DFT results

With PBEsol on HSE06 geometries, we obtain for Ga on Si's site next to Zr on Si's site in alpha-quartz SiO2 (space group P3221) (charge 0, spin 1/2, about C1 symmetry, nucleus: Zr with 4 O at 1.90 to 2.05 Å, part of the defect, 2.05 Å from the atom with the most spin) (remark: HSE06, which gave the structure, may spread the hole too far) a ⁹¹Zr quadrupole coupling constant C$_Q$ of 18.4 MHz and a spin density integrated over the atom's Voronoi cell of -0.005 electrons.

With PBEsol + non-self-consistent spin-orbit coupling on rescaled r2SCAN geometries, we obtain for a free-standing 0.65 nm diameter [10-10] nanowire of trigonal Pt$_2$Al$_3$ (space group P$\bar{3}$m1) (15 atoms per repeat, as Al9Pt6, 300 K, current along the wire) (remark: not checked against measurements; partly reconstructed from the ideal cut) a ballistic Landauer conductance of 2.38 G₀, a Sharvin conductance per unit cross section G$_{Sh}$/A of 0.565 ×10¹⁵ S/m², a bulk-normalized ballistic conductance per area of 1.19 and a conductivity ratio σ/σ$_{bulk}$ assuming equal, constant relaxation times of 0.578.

Calculations on the selenium–vacancy complex (Se$_{\mathrm{As}}$–V$_{\mathrm{Ga}}$) in cubic GaAs (charge 0, spin 1, about Cs symmetry, nucleus: As with 3 Ga at 2.44 to 2.47 Å, 3.63 Å from the atom with the most spin) with HSE06 (remark: the ground state is unsure; the isotropic part lacks core polarization; in a test radical the isotropic part was over 25% off the all-electron value) yield a smallest-magnitude principal value of the ⁷⁵As hyperfine tensor of 209 MHz, a ⁷⁵As hyperfine principal component A$_2$ (ordered by magnitude) of 211 MHz and a ⁷⁵As hyperfine principal component A$_{zz}$ (largest in magnitude) of 326 MHz.

With harmonic transition-state theory on optB88-vdW//rev-vdW-DF2, we obtain for the reaction Cu(CH3N(CH3)CH2C(CH3)O)(dmap)* → Cu(dmap)* + CH3N(CH3)CH2C(CH3)O* on Al/Cu-terminated θ-CuAl2(101) (dmap: 1-dimethylamino-2-propoxide) (remark: the same calculation in rev-vdW-DF2 missed its lab check on barriers) a log10 of the site-normalized backward rate constant in s⁻¹ at unit coverages, 300 °C of -0.6.

With r2SCAN + a Boltzmann size-effect model, we obtain for Pd3Be (space group Cmcm) ((111) top surface, current along [1-10], single crystal with fully diffuse surfaces) (remark: not checked against measurements; its bulk resistivity comes from a calculation that missed its lab check) an electrical resistivity as a 5 nm thin film at 295 K of 15.8 uOhm cm, an electrical resistivity as a 10 nm thin film at 295 K of 11.1 uOhm cm and an electrical resistivity as a 20 nm thin film at 295 K of 8.39 uOhm cm.

Calculations on an anatase TiO$_2$ supercell of 16 formula units with 1 Sr and 2 Ta substituting for Ti (lowest arrangement found, stress-free, space group C2) with r2SCAN+rVV10 (remark: not checked against measurements) yield a lattice constant along the shortest axis of 3.793 Å, a length of the second-longest cell vector of 3.793 Å, a length of the longest cell axis of 10.101 Å, a V$_f$.u. of 36.34 Å³ and a maximum ionic displacement relative to the ideal sites of 0.72 Å.

Calculations on a free-standing 1.33 nm diameter [110] nanowire of Al3Ti (space group I4/mmm) (D022 structure, 48 atoms per repeat, as Al36Ti12, 300 K, current along the wire) with PBEsol on rescaled r2SCAN geometries (remark: not checked against measurements) yield a G$_{ball}$ (ΔE$_F$ = -0.2 eV) of 5.15 G₀, a G$_{ball}$ (ΔE$_F$ = -0.1 eV) of 5.04 G₀, a G$_{ball}$ (ΔE$_F$ = +0.1 eV) of 5.80 G₀ and a G$_{ball}$ (ΔE$_F$ = +0.2 eV) of 4.71 G₀.

Calculations on a Si atom (bonded to 2 H and 2 Cl, and to O of the surface) of intact adsorbed SiH2Cl2 on ZnO(0001) (wurtzite, hydroxylated, 5.6 bridging OH/nm²) (coverage 0.92 per nm²) with r2SCAN ΔSCF on r2SCAN+rVV10 geometries (remark: its lab check passed, but had no case like this; the slab has an unscreened polarization field; the slab's own field lowers the top's lines by roughly 0.2 eV against the substrate's; at best metastable, as a reacted form is lower; a bond of the surface opens) yield a Si 2p3/2 BE (vs. E$_{vac}$ of the adsorbate-free surface, one-point calibration to experiment) of 105.31 eV.

With HSE06, we obtain for the magnesium–oxygen complex (Mg$_{\mathrm{C}}$–O$_{\mathrm{C}}$) in cubic diamond (C) (charge +1, spin 3/2, about Cs symmetry, nucleus: C with 3 C at 1.47 to 1.51 Å and 1 Mg at 1.87 Å, 3.27 Å from the atom with the most spin, mean of 2 alike) (remark: the ground state is unsure) a principal ¹³C hyperfine coupling constant of smallest magnitude of 4.28 MHz, a middle principal component of the carbon-13 HFC tensor (ordered by magnitude) of 4.58 MHz, a largest-magnitude principal component of the carbon-13 HFC tensor of 60.6 MHz and a core spin-polarisation contribution to the ¹³C Fermi contact term of -22.1 MHz.

Calculations on the wet-etch step in which aqueous HF$_2$⁻ breaks the Ti-O bond of the TiO$_2$ cluster model Ti(OH)$_3$-OTi(OH)$_3$ (3 further explicit waters, etchant at 1 mol/L, a path on which the metal first binds the new group) with ωB97M-V/C-PCM//B3LYP-D4 (remark: this method missed its lab check; includes the metal's uptake of water; the metal may hold too few waters; forms with a further bridge, which can be much lower, were left out) yield a product-complex free energy at 25 °C, referenced to the free reactants of -32.4 kJ mol⁻¹.

With RPBE on r2SCAN geometries, we obtain for La on Ti's site at the I2 stacking fault on (0001) in Ti (space group P63/mmc) (remark: not checked against measurements) an E$_{seg}$ at the site nearest the fault plane, negative for binding of -0.485 eV.

With LAK on r2SCAN geometries, we obtain for an O atom (bonded to 2 In, 1 Ga and 1 Zn; 3.66 Å from the defect) at interstitial H (charge -1; as H on metal; nearest metals Zn at 1.7 Å, Zn at 1.9 Å, Zn at 2.5 Å, Zn at 2.8 Å and Zn at 3.1 Å) in amorphous In-Ga-Zn oxide (In:Ga:Zn = 2:1:3) (remark: such values missed their lab check; a learned potential made the glass; usually not the lowest form at this charge; includes a lasting rearrangement of the glass) a ¹⁷O quadrupolar coupling constant C_Q of -1.44 MHz.

With RPBE//r2SCAN+rVV10, we obtain for the etch step (*Ge)(*Si)GeF2 + HF(g) + H2O(g) → (*Ge)GeF3 + *SiH + H2O(g) (HF breaking the Ge-Si back bond, with H2O as the proton's relay; once the site has reacted with 1 HF) on (2×1)-reconstructed Si$_{0.5}$Ge$_{0.5}$(100) surface with each dimer atom terminated by one hydrogen atom (at the Ge that starts bonded to F at 1.75, F at 1.77, Si at 2.39 and Ge at 2.43 Å, whose 2.39 Å bond breaks, 1.22 nm² cell) (remark: r2SCAN+rVV10 missed its lab check on barriers; a lower path may exist; one random arrangement of the alloy) an activation barrier relative to the adsorbed reactants of 2.00 eV, a relative TS energy (separated reactants = 0) of 1.70 eV and a reverse barrier from the adsorbed products of 1.46 eV.

Calculations on an O atom (bonded to C, and to In of the surface) of intact adsorbed HCOOH on bare InP(110) (coverage 0.68 per nm²) with r2SCAN on r2SCAN+rVV10 geometries yield a ground-state Bader charge of O of -1.24 e.

Calculations on a platinum dopant on a strontium site in cubic SrTiO$_3$ with DD-RSH-CAM (remark: spin-orbit coupling matters here, and is left out; less sure for a partly filled d or f shell) yield a (+2/0) CTL above the VBM of 1.75 eV and a (+2/0) CTL below the CBM of 2.51 eV.

With ωB97M-V/SMD//B3LYP-D4, we obtain for the third intermediate (INT3) in the aqueous cleavage of the Si-N bond of SiF$_3$-N(SiH$_3$)$_2$, a silicon nitride cluster model, by the HF$_2$⁻ anion (6 further explicit waters, etchant at 1 mol/L, associative path; at this point: adduct) a Wiberg bond index (WBI) for the Si-N bond to the departing group of 0.42, an IAO net charge q(Si) of the central atom of 1.97 e and an IAO charge on the leaving N of -1.10 e.

Calculations on the transition state of the gas-phase ligand exchange In(CH3)3 + Si(CH3)3(N(CH3)2) → In(N(CH3)2)(CH3)2 + Si(CH3)4 (singlet path) with ωB97X-D3(BJ) yield a d(In–C) of the breaking bond of 2.36 Å, a breaking-bond In-C MBO of 0.53, a d(Si–N) of the breaking bond of 1.99 Å, a breaking-bond Si-N MBO of 0.66, a forming In–N bond length of 2.19 Å and a BO_Mayer(In–N) of the forming bond of 0.43.

Calculations on an O atom (bonded to 3 Ga; 3.63 Å from the defect) at an O vacancy holding one H (charge +1; as H on metal; the missing O was bonded to 3 Ga; nearest metals Ga at 1.8 Å, Ga at 2.1 Å, Ga at 2.9 Å, Ga at 3.1 Å and Ga at 3.7 Å) in amorphous Ga-Zn-O with Ga:Zn = 5:1 with r2SCAN (remark: not checked against measurements; a learned potential made the glass; includes a lasting rearrangement of the glass; without the cell's charged background, about 0.2 eV higher per unit of positive charge; with the core hole its sign may differ) yield an O 1s binding energy shift without final-state effects, relative to the O average in the defect-free film of -0.12 eV and a change in the atom's initial-state O 1s binding energy on introducing the defect of -0.13 eV.

Calculations on the calcium–fluorine complex (Ca$_{\mathrm{Hf}}$–F$_{\mathrm{i}}$) in monoclinic HfO$_2$ (net spin 1 μB at charge -2 and 0 μB at charge -3, in a metastable form at charge -2) with HSE06 (remark: one charge is never the lowest (negative U)) yield an offset ΔQ of the potential energy curve minima for charge states -2 and -3 of 3.46 amu^½ Å and a largest atom displacement on changing charge state, -2/-3 of 0.23 Å.

Calculations on a W atom (in F5W; bonded to 5 F, and to Ir of the surface) of the adsorbed product of the step WF6 → WF5* + F* on adsorbate-free Ir(111) (coverage 0.98 per nm²) with PBEsol ΔSCF on r2SCAN+rVV10 geometries (remark: not checked against measurements; the product may have lower forms; less sure for a transition metal in a compound) yield a XPS chemical shift of W 4f7/2 vs. W bonded to 6 F in WF$_6$(g) (adsorbate-free surface work function added) of -5.57 eV.

With PBEsol on r2SCAN geometries, we obtain for vacancy-mediated migration of scandium in cubic OsAl (space group Pm$\bar{3}$m) (starting from Sc on Os's site and a vacancy of Os, whose lowest pair has Sc moved to Al's site) (remark: not checked against measurements; an upper bound; activation energies built on it missed their lab check) a 3D migration barrier of 2.97 eV and a highest transition-state energy among the impurity hops, referenced to the ground-state impurity–vacancy complex of 1.66 eV.

Calculations on a selenium dopant on an oxygen site in monoclinic ZrO$_2$ (space group P2$_1$/c) (on the O site with 3 Zr neighbours at a mean 2.09 Å, net spin 1 μB at charge +1 and 0 μB at charge 0) with HISS (remark: it has rearranged away from the named sites; one charge is never the lowest (negative U); the host also self-traps holes; from an extrapolated curve; such barriers missed their lab check, and real ones can be far lower) yield a classical hole trapping barrier from configuration-coordinate potential energy curves, defect charge 0 before capture of 0.78 eV.

With LAK with a full core hole on r2SCAN geometries, we obtain for an O atom (neighbours Ga at 1.86 Å (which has 4 O), Zn at 1.99 Å (5 O), Zn at 2.06 Å (5 O), In at 2.34 Å (6 O)) in amorphous InGaZnO4 of low density (5.24 g/cm³) (defect-free, quenched sample 5, 1 eV broadening, energy scale calibrated to ZnO's measured peak) (remark: such values missed their lab check; a learned potential made the glass) a rising-edge energy at 0.25 Mb in the O K-edge absorption spectrum of 532.16 eV, an O K-edge XAS centroid (528–548 eV) of 538.54 eV, an O K-edge XAS peak position (1st of 2 peaks) of 534.6 eV and an absorption peak position E$_{peak}$ at the O K edge (peak 2 of 2) of 538.7 eV.

Calculations on O_i point defect near the interface of a-ZrO$_2$ on a-Al$_2$O$_3$ (5.1 Å into the amorphous Al2O3 from interface 2, bonded to 2 O at charge +2, bonded to 3 Al at charge -2) with HSE06 (remark: one site in one model; the defect moves or rebonds away from this site; this method missed its lab check) yield an isotropic HFCC (17O) of the atom with the largest spin population, charge state -1 of -48.3 MHz.